Calculated properties

- NiRh5, (110) slab, roughly 8 Å in thickness, corresponding to a {100} face of the cubic parent: HSE06 work function Φ 5.18 eV
- CaFeNiSi2 (space group I-4m2), (100) surface, 5.8 Å film: PBEsol work function Φ 4.00 eV
- (11-20)-oriented rhombohedral PdMnS2 surface (space group R-3m), film thickness 6.2 Å: r2SCAN work function Φ 5.03 eV
- (110)-oriented tetragonal Ru2WTi3 surface (space group P4/mmm), film thickness 4.3 Å: HSE06 work function Φ 4.10 eV
- (11-20)-oriented hexagonal Rh3Cr surface (space group P-6m2), film thickness 5.3 Å: r2SCAN+rVV10 work function Φ 4.65 eV
- (110)-oriented tetragonal Pd2ZrSr surface (space group P4/mmm), film thickness 9.6 Å: r2SCAN work function Φ 2.89 eV
- (110)-oriented cubic AlNi2V surface (space group Fm-3m), film thickness 4.1 Å: HSE06 work function Φ 4.76 eV
- (11-20)-oriented rhombohedral GaZr2N surface (space group R3m), film thickness 9.7 Å: HISS work function Φ 3.07 eV
- (010)-oriented monoclinic Ni3PtSi4 surface (space group P21/m), film thickness 8.5 Å: r2SCAN work function Φ 4.78 eV
- Ru3Co2Ni (space group P3m1), (11-20) surface, 7.9 Å film: LDA work function Φ 4.41 eV
- Ir2HfSc, (100) slab, ~9 Å thick ({110} of the parent cubic lattice), outermost Ir replaced by Rh: r2SCAN work function Φ 4.16 eV
- Ta2PtS4Se2, point defect Br_Se in a sheet, 1 out of 10: PBEsol (remark: doubtful) work function Φ 5.13 eV
- hexagonal scandium monoselenide (ScSe) (space group P-6m2), (11-20) surface, film thickness 16.3 Å: HSE06 work function Φ 3.18 eV
- tetragonal ruthenium oxide (RuO2) (space group P42/mnm), (100) surface, film thickness 11.2 Å: r2SCAN work function Φ 5.81 eV [experiment: RuO2 (P42/mnm): work function 4.9 eV]
- (100)-oriented orthorhombic RhNb surface (space group Pmma), film thickness 6.8 Å: LDA work function Φ 4.88 eV
- (110)-oriented tetragonal Pt5MoV4 surface (space group P4/mmm), film thickness 7.6 Å: HSE12 work function Φ 4.84 eV
- TaRuCoGa (space group F-43m), (110) surface, 6.4 Å film: PBEsol work function Φ 4.69 eV
- Y8Ag2Ga, (100) film, about 8 Å thick (on the ordered crystal's own axes): mBEEF work function Φ 3.27 eV
- (0001)-oriented hexagonal Zr4Mg3 surface (space group P63/m), film thickness 9.9 Å: rev-vdW-DF2 work function Φ 4.15 eV
- (100)-oriented orthorhombic IrGeP surface (space group Pmn21), film thickness 10.1 Å: r2SCAN work function Φ 4.84 eV
- (101)-oriented tetragonal Al5Ni4Nb surface (space group P4/mmm), film thickness 8.4 Å: optB86b-vdW work function Φ 4.54 eV
- (10-10)-oriented hexagonal Zn6AgZr2 surface (space group P6/mmm), film thickness 13.1 Å: PBEsol work function Φ 4.33 eV
- (110)-oriented orthorhombic NiPdCo4 surface (space group Amm2), film thickness 5.4 Å: AM05 work function Φ 4.30 eV
- (0001)-oriented hexagonal IrSr3N3 surface (space group P63/m), film thickness 13.1 Å: r2SCAN work function Φ 2.87 eV
- (001)-oriented orthorhombic MoTi2Ge6 surface (space group C222), film thickness 13.4 Å: HSE06 work function Φ 3.98 eV
- (010)-oriented orthorhombic Zn2Ir3Fe surface (space group Cmmm), film thickness 12.7 Å: PBEsol work function Φ 5.17 eV
- (101)-oriented tetragonal Mo4Ta3 surface (space group I4/mmm), film thickness 9.5 Å: optB88-vdW work function Φ 3.48 eV
- (10-10)-oriented hexagonal Sn2Ga3PtY3 surface (space group P-62m), film thickness 18.8 Å: PBEsol work function Φ 3.32 eV
- rhombohedral AlInTe3 (space group R3m), isolated sheet, 1 monolayer: r2SCAN (remark: doubtful) work function Φ 5.40 eV
- TaV5W4 (space group P4/mmm), (101) surface, 9.0 Å film: HSE06 work function Φ 3.89 eV
- Ga4PdPtSc2, (010) slab, ~8 Å thick, indexed on the ordered crystal's axes, outermost Ga replaced by Sn: HISS work function Φ 4.21 eV
- La2IrPd (space group Amm2), (010) surface, 5.9 Å film: PBEsol work function Φ 3.25 eV